RPBE-D3(0) on r2SCAN+rVV10 geometries gives one NH3 molecule on free-standing monolayer h-BN with a 16-atom hole (four rings, fused as in pyrene) whose 10 rim atoms each carry one H (the relaxed defect's two sides differ, and one is called the upper) (remark: r2SCAN+rVV10 missed its lab check on the few such cases measured; partly strain, at r2SCAN+rVV10's lattice constant; only a gas that has settled in a well meets a barrier) a permeation transition-state energy relative to the gas phase of -0.29 eV. r2SCAN+rVV10 predicts that one Ne atom on free-standing monolayer 1H-MoS2 with a vacancy of one Mo and all its six S neighbours (remark: r2SCAN+rVV10 missed its lab check on the few such cases measured; the empty opening is metastable) has a permeation transition-state energy relative to the gas phase of 0.38 eV and a ΔE‡ for passage through the sheet from the physisorption well of 0.47 eV. RPBE-D3(0) on r2SCAN+rVV10 geometries gives one Ne atom on free-standing graphene with a divacancy whose 4 rim atoms each carry one H (remark: r2SCAN+rVV10 missed its lab check on the few such cases measured; partly strain, at r2SCAN+rVV10's lattice constant) a permeation transition-state energy relative to the gas phase of 3.20 eV and a ΔE‡ for passage through the sheet from the physisorption well of 3.24 eV. rev-vdW-DF2 on r2SCAN+rVV10 geometries predicts that one HF molecule on free-standing monolayer 1H-MoS2 with a hole of one ring (three Mo and three S columns) (remark: r2SCAN+rVV10 missed its lab check on the few such cases measured; the empty sheet may be in a higher spin state; one such state, which may not be the lowest) has an energy change on dissociative chemisorption from the free gas of -2.07 eV. HSE06-D3(BJ) on r2SCAN+rVV10 geometries gives one H2 molecule on free-standing graphene with a 16-atom hole (four rings, fused as in pyrene) whose 10 rim atoms are replaced by O (remark: r2SCAN+rVV10 missed its lab check on the few such cases measured; partly strain, at r2SCAN+rVV10's lattice constant; only a gas that has settled in a well meets a barrier) a permeation transition-state energy relative to the gas phase of -0.037 eV. r2SCAN+rVV10 predicts that one He atom on free-standing monolayer 1H-WS2 with a vacancy of one W and three of its S neighbours (cut from the upper face) (remark: r2SCAN+rVV10 missed its lab check on the few such cases measured; the defect has reconstructed, with an atom moved to another site) has a permeation transition-state energy relative to the gas phase of 1.96 eV, a physisorption adsorption energy at the upper-surface minimum, negative if favorable of -0.013 eV, an adsorption energy (in its physisorption well on the way out below, negative if bound) of -0.022 eV and a barrier to pass through the sheet from the upper-side physisorption well of 1.97 eV. rev-vdW-DF2 on r2SCAN+rVV10 geometries gives single N₂ molecule + free-standing monolayer 1H-WS₂ with two V_S, one per face, at minimum separation (remark: r2SCAN+rVV10 missed its lab check on the few such cases measured; one such state, which may not be the lowest) an energy change on dissociative chemisorption from the free gas of -2.39 eV.